trigonal NaLi₂LaP₂ (101̄0) surface (space group P3̄m1), 11.1 Å thin film by r2SCAN+SOC → VBM depth below vacuum 4.04 eV
hexagonal Cs₃PoSe (space group P6̄), S substitutional on Po (S_Po) (site 2 of 2), sublattice concentration 1/6 by PBEsol → energy of substitution -0.16 eV
trigonal CsInBiH (space group P3m1) by LAK (remark: doubtful: the gap is so narrow that the bands may be inverted) → conduction-band effective mass 0.03 m0
trigonal CaZn₂Bi₂ (101̄1) surface (space group P3̄m1), 10.4 Å thin film by PET-OMat-S (machine-learned potential) → surface energy per unit area 0.16 J m⁻²
orthorhombic Ga₅NPAs₃ (100) surface (space group Imm2), 7.6 Å thin film by HSE06 → computed VBM–CBM gap 0.87 eV
HfTiGe (space group P31m), neutral Ge vacancy (next to 6 Hf and 3 Ti), 27-atom cell, from the pure elements by HSE06 (remark: doubtful: it includes the strain energy of another functional's geometry) → ΔEf 4.49 eV
tetragonal HfTiCu (space group P4/nmm) by HSE06 → computed VBM–CBM gap 0.00 eV
rhombohedral ZnV₂O₄ (space group R3m) by HSE06 → computed highest occupied to lowest unoccupied eigenvalue gap 2.194 eV, maximum site-projected spin moment 1.903 μ_B; vs expt.: ZnV2O4 (phase not stated): ordered moment 0.8 μB (for V, 4.2 K)